Calculated properties

formula & system & theory & remark & result \\
\hline
a free-standing (001) film of 2 cation layers cut from monoclinic (P21/c) HfO2 & with 2 H2O taken up on each face per 26 Å² cell & PBEsol on r2SCAN+rVV10 geometries & the same calculation in r2SCAN+rVV10 missed its lab check; the bare film is only metastable & integral adsorption energy per H2O, starting from the uncovered film (negative for exothermic uptake) -1.683 eV \\
free-standing (011) slab of polar orthorhombic (Pca21) Hf0.5Zr0.5O2 with 8 cation layers & polar axis: c, ordering: alternate Hf and Zr planes, adsorbate loading per face: 3 HF per 37 Å² & PBEsol on r2SCAN+rVV10 geometries & not checked against measurements; includes the effect of the field from its faces' net charge; the bare film is only metastable & integral adsorption energy per HF, starting from the uncovered film (negative for exothermic uptake) -1.853 eV \\